* Sn<sub>2</sub>La<sub>5</sub>Sb<sub>2</sub> (space group Cmce): r2SCAN+rVV10 nearest-neighbour Sn–Sn distance 3.08 Å, minimum lanthanum–antimony bond distance d<sub>min</sub> 3.30 Å, minimum lanthanum–tin bond distance d<sub>min</sub> 3.30 Å
* MgIrSn (space group P4/nmm): DFT (r2SCAN) minimum iridium–tin bond distance d<sub>min</sub> 2.72 Å, minimum magnesium–iridium bond distance d<sub>min</sub> 2.75 Å
* Zn<sub>2</sub>IrLa<sub>2</sub> (space group C2/m): DFT (r2SCAN) nearest-neighbour Zn–Zn distance 2.53 Å, minimum iridium–zinc bond distance d<sub>min</sub> 2.59 Å, minimum lanthanum–iridium bond distance d<sub>min</sub> 2.92 Å
* Ba2Au6Ga (space group P-3m1): DFT (r2SCAN) minimum gold–gallium bond distance d<sub>min</sub> 2.71 Å, minimum barium–gold bond distance d<sub>min</sub> 3.32 Å
* Np<sub>3</sub>MnNa<sub>4</sub>Se<sub>8</sub> (space group R-3m): r2SCAN+rVV10 minimum manganese–selenium bond distance d<sub>min</sub> 2.81 Å, minimum neptunium–selenium bond distance d<sub>min</sub> 2.89 Å, minimum sodium–selenium bond distance d<sub>min</sub> 2.98 Å
* HfCe<sub>4</sub>O<sub>10</sub> (space group R-3m): DFT (r2SCAN) minimum hafnium–oxygen bond distance d<sub>min</sub> 2.12 Å, minimum cerium–oxygen bond distance d<sub>min</sub> 2.32 Å
* K<sub>4</sub>Ge<sub>2</sub>O<sub>19</sub>B<sub>8</sub>H<sub>2</sub> (space group C2/c): DFT (r2SCAN) minimum hydrogen–oxygen bond distance d<sub>min</sub> 0.97 Å, minimum boron–oxygen bond distance d<sub>min</sub> 1.36 Å, minimum germanium–oxygen bond distance d<sub>min</sub> 1.73 Å, minimum potassium–oxygen bond distance d<sub>min</sub> 2.66 Å
* Au<sub>4</sub>RhBa<sub>7</sub> (space group Cm): DFT (r2SCAN) minimum barium–rhodium bond distance d<sub>min</sub> 2.97 Å, minimum barium–gold bond distance d<sub>min</sub> 3.23 Å
* LuBaGe<sub>4</sub>N<sub>7</sub> (space group P6<sub>3</sub>mc): DFT (r2SCAN) minimum germanium–nitrogen bond distance d<sub>min</sub> 1.82 Å, minimum lutetium–nitrogen bond distance d<sub>min</sub> 2.29 Å, minimum barium–nitrogen bond distance d<sub>min</sub> 3.09 Å
* C12H12N2Te2 (space group P-1): r2SCAN+rVV10 minimum carbon–hydrogen bond distance d<sub>min</sub> 1.08 Å, minimum carbon–nitrogen bond distance d<sub>min</sub> 1.33 Å, nearest-neighbour C–C distance 1.38 Å, minimum carbon–tellurium bond distance d<sub>min</sub> 2.13 Å
* K<sub>3</sub>IBr<sub>2</sub> (space group P-3m1): r2SCAN+rVV10 minimum potassium–bromine bond distance d<sub>min</sub> 3.29 Å, minimum potassium–iodine bond distance d<sub>min</sub> 3.46 Å
* Nb2Fe3Cu (space group P63/mmc): DFT (r2SCAN) nearest-neighbour Fe–Fe distance 2.37 Å, minimum iron–copper bond distance d<sub>min</sub> 2.46 Å, minimum niobium–copper bond distance d<sub>min</sub> 2.82 Å